Computed values

Within PET-OMat-S (machine-learned potential), ScTiMn4 (space group P4/mmm) is found to have a compression modulus of 108 GPa.

Within MS2, LaFeCN (space group P4/nmm) (at 5 GPa) is found to have a density of states within about 0.2 eV of the Fermi energy of 0.373 states/eV per atom.

CaPS₃ (space group R3̄, no. 148) ([11̄00] axis strained uniaxially by +4.5%) was studied in rev-vdW-DF2, where its cell volume per atom equals 24.0 Å³ per atom.

Ga₄V₂Sc (space group I4/mmm, no. 139) was studied in MACE-MPA-0 (machine-learned potential), where its elastic stiffness constant C44 equals 55.67 GPa, its Poisson's ratio from the Hill-averaged bulk and shear moduli equals 0.273, its isotropic aggregate V_P equals 5.636 km/s, its transverse acoustic velocity v_T in polycrystalline form equals 3.151 km/s and its θ_D^el equals 418.5 K.